formula & space group & system & method & remark & result \\
\hline
HfB₂ & #191 & diffusion of interstitial C, easiest diffusion direction, lying in (001) & r2SCAN + harmonic transition-state theory & not checked against measurements; most of the impurity would be trapped at vacancies, so a measured diffusivity would be lower & log10 of the diffusion coefficient in m²/s at 100 °C -24.2; log10 of the diffusion coefficient in m²/s at 400 °C -16.2; log10 of the diffusion coefficient in m²/s at 800 °C -12.5; activation energy for diffusion from the Arrhenius slope at 400 °C 1.33 eV; log₁₀[D₀/(m² s⁻¹)] at 400 °C -6.3 \\
TaN & P-62m & S migration by the interstitial mechanism, at rest S takes a site of N and pushes that atom out, in the fastest direction, along [001] & PBEsol + harmonic transition-state theory on rescaled r2SCAN geometries and vibrations & not checked against measurements; the small cell strains the interstitial, raising its energy; the small cell strains the saddle, raising its energy; one saddle of the network is mostly a move of host atoms, with an assumed prefactor; a lower path may have been missed; most of the impurity would be trapped at vacancies, so a measured diffusivity would be lower & log10 of the diffusion coefficient in m²/s at 100 °C -65.5; log10 of the diffusion coefficient in m²/s at 400 °C -39.6; log10 of the diffusion coefficient in m²/s at 800 °C -27.5; activation energy for diffusion from the Arrhenius slope at 400 °C 4.31 eV; log₁₀[D₀/(m² s⁻¹)] at 400 °C -7.3 \\
Ru₂Al₃ & #139 & diffusion of interstitial S, slowest direction, parallel to [001] & r2SCAN+rVV10 + harmonic transition-state theory on rescaled r2SCAN geometries and vibrations & not checked against measurements; most of the impurity would be trapped at vacancies, so a measured diffusivity would be lower & log10 of the diffusion coefficient in m²/s at 100 °C -47.5; log10 of the diffusion coefficient in m²/s at 400 °C -28.7; log10 of the diffusion coefficient in m²/s at 800 °C -20.1; activation energy for diffusion from the Arrhenius slope at 400 °C 3.11 eV; log₁₀[D₀/(m² s⁻¹)] at 400 °C -5.5 \\
Nb₄N₃ & #139 & diffusion of interstitial H, excluding tunneling effects, slowest principal axis of D, parallel to [001] & RPBE + harmonic transition-state theory on rescaled r2SCAN geometries and vibrations & not checked against measurements; a lower path may have been missed & log10 of the diffusion coefficient in m²/s at 100 °C -50.7; log10 of the diffusion coefficient in m²/s at 400 °C -30.3; log10 of the diffusion coefficient in m²/s at 800 °C -20.9; activation energy for diffusion from the Arrhenius slope at 400 °C 3.38 eV; log₁₀[D₀/(m² s⁻¹)] at 400 °C -4.9 \\
Ta & #229 & diffusion of interstitial S & r2SCAN + harmonic transition-state theory & not checked against measurements & log10 of the diffusion coefficient in m²/s at 100 °C -22.9; log10 of the diffusion coefficient in m²/s at 400 °C -15.7; log10 of the diffusion coefficient in m²/s at 800 °C -12.3; activation energy for diffusion from the Arrhenius slope at 400 °C 1.20 eV; log₁₀[D₀/(m² s⁻¹)] at 400 °C -6.7 \\
Ti₅Si₃ & #193 & diffusion of interstitial Ar, direction of minimum diffusivity, lying in the (001) plane & r2SCAN + harmonic transition-state theory & not checked against measurements; one saddle of the network is mostly a move of host atoms, with an assumed prefactor & log10 of the diffusion coefficient in m²/s at 100 °C -86.6; log10 of the diffusion coefficient in m²/s at 400 °C -50.4; log10 of the diffusion coefficient in m²/s at 800 °C -33.6; activation energy for diffusion from the Arrhenius slope at 400 °C 6.01 eV; log₁₀[D₀/(m² s⁻¹)] at 400 °C -5.4 \\
one fluorine atom introduced into the amorphous Ti₄₂C₁₇N₄₁ structure & - & over-barrier hopping only, averaged over simulation cells & r2SCAN + harmonic transition-state theory & not checked against measurements; a site's energy may be too low, if the glass itself settled; a cell of the glass isn't fully settled; the settled glass's own saddles weren't calculated, which makes the barrier unsure; a most stable site has a host atom moved to another place, and a lower one may have been missed; the glass itself settled at a site, which makes this unsure; for H in metallic glasses such barriers are mostly above the measured ones; a learned potential made the glass; may be off by several orders of magnitude & log10 of the diffusion coefficient in m²/s at 25 °C -51.7; log10 of the diffusion coefficient in m²/s at 100 °C -42.7; log10 of the diffusion coefficient in m²/s at 400 °C -26.7 \\
one oxygen atom introduced into the amorphous W₂N structure & - & over-barrier hopping only, averaged over simulation cells & r2SCAN + harmonic transition-state theory & not checked against measurements; a site's energy may be too low, if the glass itself settled; a cell of the glass isn't fully settled; the settled glass's own saddles weren't calculated, which makes the barrier unsure; a most stable site has a host atom moved to another place, and a lower one may have been missed; the glass itself settled at a site, which makes this unsure; one hop may have a higher saddle; for H in metallic glasses such barriers are mostly above the measured ones; a learned potential made the glass; may be off by several orders of magnitude & log10 of the diffusion coefficient in m²/s at 25 °C -57.4; log10 of the diffusion coefficient in m²/s at 100 °C -47.2; log10 of the diffusion coefficient in m²/s at 400 °C -29.2 \\